Computed values

Task: estimate the binary-encounter-Bethe (BEB) theory on Hartree-Fock orbitals with an ωB97M-V threshold result for gaseous Cu(nacnac)(NH3) (name: ammine(N,N'-dimethyl-2,4-pentanediiminato)copper) (remark: not checked against measurements; Hartree-Fock's electronic state may differ from DFT's).
Answer: ionization rate constant K<sub>iz</sub> for Maxwellian electrons at T<sub>e</sub> = 2 eV 1.9e-15 m³/s, ionization rate constant K<sub>iz</sub> for Maxwellian electrons at T<sub>e</sub> = 3 eV 9e-15 m³/s, ionization rate constant K<sub>iz</sub> for Maxwellian electrons at T<sub>e</sub> = 5 eV 4.2e-14 m³/s and ionization rate constant K<sub>iz</sub> for Maxwellian electrons at T<sub>e</sub> = 10 eV 1.9e-13 m³/s